Simulation summary

Formula  System  Method  Remark  Axial ⁹¹Zr hyperfine coupling b (A∥ = a + 2b) [MHz]
monoclinic zirconia  gallium–chlorine complex (Ga_Zr–Cl_O), charge -1, spin 1/2, on the O site with 3 Zr at a mean 2.09 Å, about C1 symmetry, nucleus: Zr with 7 O at 2.07 to 2.27 Å, 3.18 Å from the atom with the most spin  HSE06  hardly checked against measurements for such a metal; this charge is never the stable one; the orbital term is left out, and may be large; the isotropic part lacks core polarization  -6.87